DFT results

DD-PBE0 predicts that Sr2SeI2 in P-3m1 has a computed electronic band gap of 4.69 eV.

rev-vdW-DF2 gives ZnRuTi2 in #123 a bulk modulus of 161 GPa.